DFT results

Substitutional C on the N site in wurtzite AlN (space group P6₃mc, hexagonal) (1/18 substitution) was studied in revPBE, where its computed widest gap near the Fermi level equals 3.359 eV and its computed gap between filled and empty levels equals 0.278 eV. Measurements on undoped AlN (wurtzite, P63mc) find a band gap of 6.2 eV (298 K).